Computed values

ordered Hf0.5Zr0.5O2 in Pc, No. 7, Hf-site Rh (Rh(Hf)), overall spin moment 0 μB when the defect charge is -1, 1 μB when it is -2 by HSE06 → configuration-coordinate difference ΔQ between the q = -1 and q = -2 equilibrium geometries 3.07 amu^½ Å, maximum displacement of any atom between the q = -1 and q = -2 geometries 0.36 Å
fluorinated anatase TiO2(101), with 10.3 F per nm², reaction Ti* + 4 F* + 3 HNMe2(g) → Ti vacancy + TiF(NMe2)3(g) + 3 HF(g) at a top Ti atom (originally bonded to 4 O and 2 F), 1.16 nm² cell by RPBE//r2SCAN+rVV10 (remark: r2SCAN+rVV10 missed its lab check on which materials etch) → energy of the overall reaction per atom removed 4.37 eV
MoO2F···SiCl3F product complex formed by gas-phase abstraction from MoO2F2 by SiCl3, spin-1/2 state by ωB97X-D3(BJ) → interatomic distance R(Mo-F) for the bond cleaved during the reaction 3.95 Å, MBO(Mo–F) for the bond broken during the reaction 0.00, r(Si–F) for the bond made in the reaction 1.57 Å, Mayer bond order of the Si–F bond formed in the reaction 1.24
Ti2AlC in P63/mmc, No. 194, vacancy-mediated migration of Zr, substituting for Al, as a complex with a vacant Al site by r2SCAN (remark: not checked against measurements; an upper bound; activation energies built on it missed their lab check) → migration barrier within the (001) plane 0.88 eV, highest transition-state energy among the impurity hops, referenced to the ground-state impurity–vacancy complex 0.54 eV